{"formula": "ThZrN2I2", "sg": "Pmmn", "xc": "r2SCAN+rVV10", "magnetic moment [μB/atom]": 0.00}